Simulation summary

Task: estimate the r2SCAN with semicore states result for an O atom (bonded to 1 In and 2 Zn at 1.91 to 2.11 Å) in reduced-density amorphous InGaZnO$_4$ (ρ = 5.24 g cm⁻³) (pristine structure from quench run 3) (remark: such values missed their lab check; a learned potential made the glass).
Answer: quadrupole coupling C_Q of ¹⁷O 1.90 MHz

Q: What does rev-vdW-DF2//r2SCAN+rVV10 give for hydroxylated monoclinic HfO2(001), with 7.6 bridging OH per nm², after replacing 0.9 OH per nm² by Cl (1.05 nm² cell)?
A: The shift of the vacuum level from the unmodified surface (against the potential deep in the slab) is 0.32 eV.

Task: estimate the optB88-vdW//rev-vdW-DF2 result for MoOBr$_2$/MoSi$_2$(10-11) (hexagonal phase, Si termination) (remark: the same calculation in rev-vdW-DF2 missed its lab check).
Answer: adsorption energy (negative if bound) -4.45 eV and formation energy (against Mo(s), HBr(g), H2O(g) and H2(g)) -3.83 eV

Task: estimate the detailed balance with unit sticking on rev-vdW-DF2 result for SiI3CH3 adsorbed on Si-terminated Mo3Si(110) (remark: this method missed its lab check on binding energies).
Answer: log10 of the desorption rate constant in s⁻¹ (200 °C) -4.9, log10 of the desorption rate constant in s⁻¹ (300 °C) -1.1 and log10 of the desorption rate constant in s⁻¹ (400 °C) 1.6

Q: What does scalar-relativistic CCSD(T) give for an isolated Cr⁰–Zr⁰ atom pair (lowest-energy state found, zero impact parameter, as a function of c.m. collision energy) (remark: not checked against measurements)?
A: The distance of closest approach (at 10 eV) is 1.405 Å, the distance of closest approach (at 30 eV) is 1.227 Å, the distance of closest approach (at 100 eV) is 1.002 Å, the distance of closest approach (at 300 eV) is 0.799 Å, the distance of closest approach (at 1000 eV) is 0.582 Å and the distance of closest approach (at 3000 eV) is 0.4018 Å.

Task: estimate the rev-vdW-DF2 result for the (100) surface of RhAl (Pm-3m) (outer planes as cut: Rh/Al/Rh/Al at depths of 0.0/1.5/3.0/4.5 Å) (remark: not checked against measurements).
Answer: work function 4.7 eV

Task: estimate the optB88-vdW//r2SCAN+rVV10 result for the reaction N-[C6H12BO2]* + MoCl5 → N-MoCl4* + [C6H12BO2]Cl at a full inhibitor layer of pinacolborane (bound by HBpin + H* → BC6H12O2* + H2; 1.7 per nm²) on amorphous Si$_3$N$_4$ with 4.3×10¹⁴ cm⁻² NH$_2$ and 4.3×10¹⁴ cm⁻² NH (simulation cell cross-section 1.16 nm²) (remark: not checked against measurements; its edge-sharing tetrahedra may be unusually reactive; one patch of a glass that a learned potential made; the slab has a lower form).
Answer: transition-state energy (relative to the separated reactants) 1.07 eV, activation barrier (from the adsorbed state) 2.17 eV, reaction energy (from the separated reactants to the adsorbed products) -0.49 eV and reaction energy (from the separated reactants to the separated products) 0.06 eV

Task: estimate the r2SCAN on r2SCAN+rVV10 geometries result for an O atom (in C5HF6O2; bonded to C, and to Al of the surface; one of 2 alike) of reacted hexafluoroacetylacetone (enol) (split into C5HF6O2 (on Al) and H (on O)) on clean α-Al$_2$O$_3$(0001) surface (coverage 0.73 × 10¹⁴ cm⁻²) (remark: other products may be lower).
Answer: Bader charge of O (ground state) -1.31 e